First-principles data

r2SCAN meta-GGA run on Li2Ni12P7 (space group #174) finished: bare plasma frequency ωpl = 2.71 eV, RMS Fermi velocity = 2.52 ×10⁵ m/s, ρ·λ = 19.1 ×10⁻¹⁶ Ω m², minimum plasma frequency = 2.26 eV, largest intraband plasma frequency = 3.44 eV, ρ0λ along the best axis = 12.3 ×10⁻¹⁶ Ω m²
r2SCAN meta-GGA run on Sc2Hf4In3N3 (space group C2/c) finished: bare plasma frequency ωpl = 3.43 eV, RMS Fermi velocity = 5.50 ×10⁵ m/s, ρ·λ = 24.1 ×10⁻¹⁶ Ω m², minimum plasma frequency = 2.12 eV, largest intraband plasma frequency = 3.93 eV, ρ0λ along the best axis = 18.7 ×10⁻¹⁶ Ω m²
r2SCAN meta-GGA run on Ca8PdIn2 (space group #12) finished: bare plasma frequency ωpl = 2.08 eV, RMS Fermi velocity = 2.65 ×10⁵ m/s, ρ·λ = 32.6 ×10⁻¹⁶ Ω m², minimum plasma frequency = 1.79 eV, largest intraband plasma frequency = 2.29 eV, ρ0λ along the best axis = 27.5 ×10⁻¹⁶ Ω m²
r2SCAN meta-GGA run on NiPd2Zn4 (space group #139) finished: bare plasma frequency ωpl = 6.58 eV, RMS Fermi velocity = 8.09 ×10⁵ m/s, ρ·λ = 9.57 ×10⁻¹⁶ Ω m², minimum plasma frequency = 6.21 eV, largest intraband plasma frequency = 7.27 eV, ρ0λ along the best axis = 8.24 ×10⁻¹⁶ Ω m²
r2SCAN meta-GGA run on La3Ni2Zn4 (space group #12) finished: bare plasma frequency ωpl = 3.96 eV, RMS Fermi velocity = 4.33 ×10⁵ m/s, ρ·λ = 14.8 ×10⁻¹⁶ Ω m², minimum plasma frequency = 3.45 eV, largest intraband plasma frequency = 4.42 eV, ρ0λ along the best axis = 12.4 ×10⁻¹⁶ Ω m²
r2SCAN+U run on NaAc2MnO6 (space group #14) finished: bare plasma frequency ωpl = 0.68 eV, RMS Fermi velocity = 0.62 ×10⁵ m/s, ρ·λ = 71.9 ×10⁻¹⁶ Ω m², minimum plasma frequency = 0.61 eV, largest intraband plasma frequency = 0.77 eV, ρ0λ along the best axis = 60.5 ×10⁻¹⁶ Ω m²
r2SCAN meta-GGA run on BaPd2Zn2 (space group #139) finished: bare plasma frequency ωpl = 4.57 eV, RMS Fermi velocity = 7.25 ×10⁵ m/s, ρ·λ = 18.1 ×10⁻¹⁶ Ω m², minimum plasma frequency = 3.20 eV, largest intraband plasma frequency = 5.12 eV, ρ0λ along the best axis = 14.8 ×10⁻¹⁶ Ω m²
r2SCAN meta-GGA run on ordered Hf0.5Zr0.5Ir2Zn (space group #123) finished: bare plasma frequency ωpl = 2.23 eV, RMS Fermi velocity = 6.48 ×10⁵ m/s, ρ·λ = 68.5 ×10⁻¹⁶ Ω m², minimum plasma frequency = 2.21 eV, largest intraband plasma frequency = 2.28 eV, ρ0λ along the best axis = 65.3 ×10⁻¹⁶ Ω m²
r2SCAN meta-GGA run on Y2Fe4Co13 (space group #160) finished: bare plasma frequency ωpl = 3.64 eV, RMS Fermi velocity = 2.95 ×10⁵ m/s, ρ·λ = 17.3 ×10⁻¹⁶ Ω m², minimum plasma frequency = 3.58 eV, largest intraband plasma frequency = 3.77 eV, ρ0λ along the best axis = 17.2 ×10⁻¹⁶ Ω m²
r2SCAN meta-GGA run on ordered CaNi2Ge1.5Si0.5 (space group #115) finished: bare plasma frequency ωpl = 5.01 eV, RMS Fermi velocity = 5.55 ×10⁵ m/s, ρ·λ = 11.2 ×10⁻¹⁶ Ω m², minimum plasma frequency = 3.75 eV, largest intraband plasma frequency = 5.53 eV, ρ0λ along the best axis = 8.68 ×10⁻¹⁶ Ω m²
r2SCAN meta-GGA run on MnCu4Ga (space group Cmmm) finished: bare plasma frequency ωpl = 6.76 eV, RMS Fermi velocity = 8.87 ×10⁵ m/s, ρ·λ = 10.2 ×10⁻¹⁶ Ω m², minimum plasma frequency = 6.22 eV, largest intraband plasma frequency = 7.03 eV, ρ0λ along the best axis = 9.25 ×10⁻¹⁶ Ω m²
r2SCAN meta-GGA run on La2Pd2SnP (space group #187) finished: bare plasma frequency ωpl = 3.05 eV, RMS Fermi velocity = 4.29 ×10⁵ m/s, ρ·λ = 29.6 ×10⁻¹⁶ Ω m², minimum plasma frequency = 1.19 eV, largest intraband plasma frequency = 3.64 eV, ρ0λ along the best axis = 23.8 ×10⁻¹⁶ Ω m²
r2SCAN meta-GGA run on Sr2IrAuN (space group #123) finished: bare plasma frequency ωpl = 4.96 eV, RMS Fermi velocity = 7.55 ×10⁵ m/s, ρ·λ = 15.6 ×10⁻¹⁶ Ω m², minimum plasma frequency = 3.50 eV, largest intraband plasma frequency = 7.03 eV, ρ0λ along the best axis = 8.39 ×10⁻¹⁶ Ω m²
r2SCAN+rVV10 run on InTa3Se6 (space group #193) finished: bare plasma frequency ωpl = 2.72 eV, RMS Fermi velocity = 3.80 ×10⁵ m/s, ρ·λ = 26.1 ×10⁻¹⁶ Ω m², minimum plasma frequency = 1.89 eV, largest intraband plasma frequency = 3.06 eV, ρ0λ along the best axis = 19.1 ×10⁻¹⁶ Ω m²
r2SCAN+rVV10 run on Y4Bi3P (space group #65) finished: bare plasma frequency ωpl = 2.03 eV, RMS Fermi velocity = 5.97 ×10⁵ m/s, ρ·λ = 73.6 ×10⁻¹⁶ Ω m², minimum plasma frequency = 1.90 eV, largest intraband plasma frequency = 2.22 eV, ρ0λ along the best axis = 62.8 ×10⁻¹⁶ Ω m²
r2SCAN meta-GGA run on TiMnPt2Ga2 (space group #164) finished: bare plasma frequency ωpl = 5.46 eV, RMS Fermi velocity = 6.66 ×10⁵ m/s, ρ·λ = 11.5 ×10⁻¹⁶ Ω m², minimum plasma frequency = 5.37 eV, largest intraband plasma frequency = 5.64 eV, ρ0λ along the best axis = 10.4 ×10⁻¹⁶ Ω m²
r2SCAN meta-GGA run on Fe2SnSb2 (space group #15) finished: bare plasma frequency ωpl = 2.21 eV, RMS Fermi velocity = 2.57 ×10⁵ m/s, ρ·λ = 28.7 ×10⁻¹⁶ Ω m², minimum plasma frequency = 1.93 eV, largest intraband plasma frequency = 2.40 eV, ρ0λ along the best axis = 24.6 ×10⁻¹⁶ Ω m²
r2SCAN meta-GGA run on LaRh4O8 (space group #12) finished: bare plasma frequency ωpl = 0.34 eV, RMS Fermi velocity = 0.74 ×10⁵ m/s, ρ·λ = 377 ×10⁻¹⁶ Ω m², minimum plasma frequency = 0.16 eV, largest intraband plasma frequency = 0.45 eV, ρ0λ along the best axis = 252 ×10⁻¹⁶ Ω m²
r2SCAN+rVV10 run on SnBi2As3 (space group #139) finished: bare plasma frequency ωpl = 5.91 eV, RMS Fermi velocity = 9.26 ×10⁵ m/s, ρ·λ = 14.2 ×10⁻¹⁶ Ω m², minimum plasma frequency = 5.69 eV, largest intraband plasma frequency = 6.34 eV, ρ0λ along the best axis = 12.0 ×10⁻¹⁶ Ω m²
r2SCAN meta-GGA run on Sc2MnIn (space group P4/mmm) finished: bare plasma frequency ωpl = 3.94 eV, RMS Fermi velocity = 3.90 ×10⁵ m/s, ρ·λ = 14.7 ×10⁻¹⁶ Ω m², minimum plasma frequency = 3.04 eV, largest intraband plasma frequency = 4.31 eV, ρ0λ along the best axis = 12.7 ×10⁻¹⁶ Ω m²
r2SCAN meta-GGA run on Sc3Ta2NbC6 (space group #12) finished: bare plasma frequency ωpl = 3.57 eV, RMS Fermi velocity = 6.77 ×10⁵ m/s, ρ·λ = 26.8 ×10⁻¹⁶ Ω m², minimum plasma frequency = 3.40 eV, largest intraband plasma frequency = 3.68 eV, ρ0λ along the best axis = 25.5 ×10⁻¹⁶ Ω m²
r2SCAN meta-GGA run on Y8CuGe5 (space group I-4) finished: bare plasma frequency ωpl = 1.29 eV, RMS Fermi velocity = 1.98 ×10⁵ m/s, ρ·λ = 67.9 ×10⁻¹⁶ Ω m², minimum plasma frequency = 1.09 eV, largest intraband plasma frequency = 1.37 eV, ρ0λ along the best axis = 58.6 ×10⁻¹⁶ Ω m²
r2SCAN meta-GGA run on Ca3Mg2In2 (space group #71) finished: bare plasma frequency ωpl = 3.76 eV, RMS Fermi velocity = 6.18 ×10⁵ m/s, ρ·λ = 24.9 ×10⁻¹⁶ Ω m², minimum plasma frequency = 2.01 eV, largest intraband plasma frequency = 5.61 eV, ρ0λ along the best axis = 12.9 ×10⁻¹⁶ Ω m²
r2SCAN meta-GGA run on Fe2Pt2Cu3 (space group #12) finished: bare plasma frequency ωpl = 5.35 eV, RMS Fermi velocity = 5.62 ×10⁵ m/s, ρ·λ = 11.7 ×10⁻¹⁶ Ω m², minimum plasma frequency = 5.24 eV, largest intraband plasma frequency = 5.42 eV, ρ0λ along the best axis = 11.0 ×10⁻¹⁶ Ω m²
r2SCAN meta-GGA run on Ca2LaNi4Ga2 (space group #12) finished: bare plasma frequency ωpl = 3.45 eV, RMS Fermi velocity = 3.75 ×10⁵ m/s, ρ·λ = 17.1 ×10⁻¹⁶ Ω m², minimum plasma frequency = 2.52 eV, largest intraband plasma frequency = 4.54 eV, ρ0λ along the best axis = 11.3 ×10⁻¹⁶ Ω m²
r2SCAN meta-GGA run on TaRu2P (space group #63) finished: bare plasma frequency ωpl = 2.96 eV, RMS Fermi velocity = 3.63 ×10⁵ m/s, ρ·λ = 22.0 ×10⁻¹⁶ Ω m², minimum plasma frequency = 2.34 eV, largest intraband plasma frequency = 3.89 eV, ρ0λ along the best axis = 13.4 ×10⁻¹⁶ Ω m²
r2SCAN meta-GGA run on CaAgZn5 (space group #62) finished: bare plasma frequency ωpl = 3.15 eV, RMS Fermi velocity = 5.46 ×10⁵ m/s, ρ·λ = 29.8 ×10⁻¹⁶ Ω m², minimum plasma frequency = 2.97 eV, largest intraband plasma frequency = 3.38 eV, ρ0λ along the best axis = 26.8 ×10⁻¹⁶ Ω m²
r2SCAN meta-GGA run on La2Rh4Ge3Bi (space group #115) finished: bare plasma frequency ωpl = 3.88 eV, RMS Fermi velocity = 4.91 ×10⁵ m/s, ρ·λ = 16.5 ×10⁻¹⁶ Ω m², minimum plasma frequency = 2.25 eV, largest intraband plasma frequency = 4.47 eV, ρ0λ along the best axis = 12.4 ×10⁻¹⁶ Ω m²
r2SCAN+U run on CaCu2GaF8 (space group #12) finished: bare plasma frequency ωpl = 0.67 eV, RMS Fermi velocity = 0.64 ×10⁵ m/s, ρ·λ = 77.0 ×10⁻¹⁶ Ω m², minimum plasma frequency = 0.25 eV, largest intraband plasma frequency = 0.83 eV, ρ0λ along the best axis = 48.0 ×10⁻¹⁶ Ω m²
r2SCAN meta-GGA run on PtInSi (space group #129) finished: bare plasma frequency ωpl = 6.39 eV, RMS Fermi velocity = 9.97 ×10⁵ m/s, ρ·λ = 12.9 ×10⁻¹⁶ Ω m², minimum plasma frequency = 5.11 eV, largest intraband plasma frequency = 6.95 eV, ρ0λ along the best axis = 10.9 ×10⁻¹⁶ Ω m²
r2SCAN meta-GGA run on Sc3IrC4 (space group #71) finished: bare plasma frequency ωpl = 3.64 eV, RMS Fermi velocity = 4.56 ×10⁵ m/s, ρ·λ = 18.3 ×10⁻¹⁶ Ω m², minimum plasma frequency = 1.61 eV, largest intraband plasma frequency = 4.65 eV, ρ0λ along the best axis = 10.4 ×10⁻¹⁶ Ω m²
r2SCAN meta-GGA run on Mn3Pd2Au6 (space group #12) finished: bare plasma frequency ωpl = 5.06 eV, RMS Fermi velocity = 7.74 ×10⁵ m/s, ρ·λ = 16.0 ×10⁻¹⁶ Ω m², minimum plasma frequency = 4.76 eV, largest intraband plasma frequency = 5.47 eV, ρ0λ along the best axis = 15.0 ×10⁻¹⁶ Ω m²